Calculated properties

Q: What does HSE06 give for the Va<sub>O</sub>-Si<sub>Hf</sub> associate in zircon-type hafnium silicate (charge +1, spin 1/2, about Cs symmetry, nucleus: O with 1 Si at 1.62 Å and 2 Hf at 2.12 to 2.28 Å, 1.62 Å from the atom with the most spin, mean of 2 alike) (remark: this charge is never the stable one)?
A: The isotropic ¹⁷O hyperfine constant A<sub>iso</sub> is -34.0 MHz, the ¹⁷O dipolar hyperfine coupling T (A∥ = a<sub>iso</sub> + 2T) is -9.39 MHz, the eQV_zz/h at the ¹⁷O nucleus is -3.08 MHz, the asymmetry parameter of the electric-field-gradient (EFG) tensor is 0.74, the Voronoi spin population of the atom is 0.055 electrons and the N<sub>s</sub>↑ − N<sub>s</sub>↓ in the atom's PAW sphere is 0.004 electrons.

Q: What does HSE06 on r2SCAN geometries give for a Zn atom (bonded to 5 O; 3.39 Å from the defect) at an O vacancy holding one H (charge +1; as H on metal; the missing O was bonded to 1 In and 2 Zn; nearest metals Zn at 1.8 Å, In at 2.0 Å, Zn at 2.6 Å, Zn at 3.4 Å and Zn at 3.4 Å) in amorphous In-Ga-Zn oxide (In:Ga:Zn = 2:1:3) (remark: such values missed their lab check; a learned potential made the glass)?
A: The ⁶⁷Zn NQCC (C_Q) is 11.3 MHz.

Q: What does rev-vdW-DF2 give for the band of the torsion of NH2 bonded to Si (mixed with the wag of NH2 bonded to Si; one mode per cell) at the reacting site before the step N-H* + N-Hf(NH2)3* → (N)2Hf(NH2)2* + NH3 (earlier: HfCl4 binds at N-H and loses Cl as HCl, then NH3 replaces the grafted group's Cl with NH2, releasing HCl (three times)) on β-Si<sub>3</sub>N<sub>4</sub>(0001) functionalized with NH<sub>2</sub> at 6.0/nm² and NH at 6.0/nm² (lateral cell size 1.5 nm²) (remark: such values missed their lab check in r2SCAN+rVV10)?
A: The ω<sub>harm</sub> is 725 cm^-1.

Task: estimate the optB88-vdW on rev-vdW-DF2 geometries result for an ordered monolayer of the phosphonic acid C11H23O3P (R-PO(OH)2 → RPO3H* + ½ H2, R = undec-10-enyl) on bare Pt(111) substrate (remark: not checked against measurements; a small difference, which magnifies errors).
Answer: reaction energy per additional molecule as coverage goes from 3.75 to 4.28 nm⁻² (negative if favourable) -1.7 eV

Task: estimate the LC-ωPBE-D3(BJ)/SMD//B3LYP-D4 result for the reaction of aqueous HF<sub>2</sub>⁻ with Si(SiH<sub>3</sub>)<sub>3</sub>-Cl (a cluster model of Si after halogen etching) that breaks the Si-Cl bond (4 additional explicit water molecules, 1 M etchant, associative mechanism) (remark: this method missed its lab check).
Answer: G(reactant complex) − G(separated reactants) at 25 °C 21.5 kJ/mol, free energy of the adduct intermediate relative to the isolated reactants at 25 °C -6.1 kJ/mol and ΔG(separated reactants → product complex) at 25 °C -15.1 kJ/mol

Task: estimate the HSE06 result for Sc on Sn's site in rutile SnO2 in P42/mnm (charge +1, spin 1, about C2v symmetry, nucleus: Sn with 6 O at 2.01 to 2.18 Å, 2.18 Å from the atom with the most spin, mean of 2 alike) (remark: the isotropic part lacks core polarization).
Answer: isotropic ¹¹⁹Sn hyperfine coupling constant A<sub>iso</sub> 54.4 MHz and A<sub>dip</sub>(¹¹⁹Sn) (A∥ = A<sub>iso</sub> + 2A_dip) 2.81 MHz

Task: estimate the r2SCAN result for Ag at the Σ5 (210)/[001] symmetric tilt GB in body-centred cubic W (solute on the roomiest W site, 0.90 nm² of boundary per solute atom) (remark: this method missed its lab check).
Answer: segregation energy from substitutional solution in bulk tungsten (negative when the solute is bound) -1.49 eV

Q: What does rev-vdW-DF2 give for the reaction HCOOH* → HCO* + OH* on Rh(111) precovered with 1.9 (EtCp) per nm² (1.57 nm² cell) (remark: not checked against measurements)?
A: The ΔE<sub>rxn</sub> (species adsorbed separately) is -0.23 eV.

Task: estimate the PBEsol result for migration of the Mo interstitial in orthorhombic disilicon dinitride oxide (Si<sub>2</sub>N<sub>2</sub>O) in Cmc2<sub>1</sub> (path: the lowest for long-range travel along one line, charge +2) (remark: not checked against measurements).
Answer: activation barrier for hopping 0.46 eV

Q: What does BEEF-vdW on rescaled rev-vdW-DF2 geometries give for Zr_Ru in the outermost atomic layer of Ru(10-10) (remark: the same calculation in rev-vdW-DF2 missed its lab check on pure metals)?
A: The Zr-for-Ru substitution energy vs. solid zirconium and ruthenium is -1.70 eV and the segregation energy relative to the equivalent site 4.6 Å below the surface (negative if this site is favored) is -1.21 eV.

Q: What does rev-vdW-DF2 give for NiCp2 adsorbed on Ni/Si-terminated NiSi(111) precovered with 2.6 N(CH3)2 per nm² (1.54 nm² cell) (remark: this method missed its lab check on clean surfaces)?
A: The ΔE<sub>ads</sub> (negative for stable adsorption) is -1.15 eV and the E<sub>ads</sub> − E<sub>ads</sub>(clean surface), positive if weaker is 0.75 eV.

Task: estimate the ωB97M-V/C-PCM//B3LYP-D4 result for the aqueous cleavage of the Si-N bond of Si(SiH3)3-NHSiH3 (a cluster model of silicon-rich nitride) by HF with H3O⁺ (3 extra explicit H2O, [preassociated etchant] = 1 M, associative mechanism) (remark: this method missed its lab check).
Answer: G(reactant complex) − G(separated reactants) at 25 °C 9.2 kJ/mol, first transition-state Gibbs energy referenced to infinitely separated reactants (silicon–fluorine bond formation and 2 hydrogen transfers, 25 °C) 11.1 kJ/mol, free energy of the adduct intermediate relative to the isolated reactants at 25 °C -1.6 kJ/mol and ΔG(separated reactants → product complex) at 25 °C -51.3 kJ/mol

Q: What does rev-vdW-DF2 give for the band of the rock of CH2 bonded to C and N (mixed with the rock of CH2 bonded to two C; the highest in wavenumber of 4 such; one mode per cell) at the reacting site after the step O-H* + SiMe3(NC4H8) → O-SiMe2(NC4H8)* + CH4 on α-cristobalite SiO2(101) with 4.9 single silanols per nm² (1.6 nm² cell) (remark: such values missed their lab check in r2SCAN+rVV10; the product may have lower forms)?
A: The ω<sub>harm</sub> is 1075 cm^-1.

Q: What does r2SCAN+rVV10 give for Ta(NMe2)5 adsorbed on bare GaAs(110) (non-dissociative adsorption, θ = 0.74 nm⁻²)?
A: The surface distortion energy is 0.52 eV, the E<sub>def</sub>(adsorbate) is 1.81 eV, the E<sub>int</sub> between the deformed adsorbate and surface is -3.67 eV and the nonlocal correlation contribution to the adsorption energy (dispersion) is -0.95 eV.

Task: estimate the r2SCAN-D4/SMD//B3LYP-D4 with no outer waters result for the aqueous conversion of [Hf(C2H4NO2)(C2H5NO2)(OH)(H2O)3]²⁺ (pentagonal bipyramidal, singlet, ligand bound by 1 amine N and 2 carboxyl O, protonated at amine N) to [Hf(C2H5NO2)2(OH)2(H2O)2]²⁺ (pentagonal bipyramidal, singlet, ligand bound by 3 carboxyl O, protonated at amine N ×2) (balanced by liquid water; ligand, in any protonation state: glycinate) (remark: not checked against measurements).
Answer: standard Gibbs energy change at 25 °C -7.6 kJ/mol

Task: estimate the harmonic transition-state theory on rev-vdW-DF2 result for Zn(C<sub>2</sub>H<sub>5</sub>)<sub>2</sub>* dissociation into Zn(C<sub>2</sub>H<sub>5</sub>)* and C<sub>2</sub>H<sub>5</sub>* on Cl-precovered Ir(111) (6.8 Cl/nm²) (simulation cell of 1.03 nm² in the surface plane) (remark: this method missed its lab check on clean surfaces' barriers; an adsorbed state may be short-lived; it may split as it lands; the saddle is mainly another motion than the bond's breaking; may be too fast, as any rise to the separated fragments isn't counted).
Answer: base-10 logarithm of the forward reaction rate constant in s⁻¹ at 200 °C 11.9, base-10 logarithm of the forward reaction rate constant in s⁻¹ at 300 °C 11.9 and base-10 logarithm of the forward reaction rate constant in s⁻¹ at 400 °C 12.0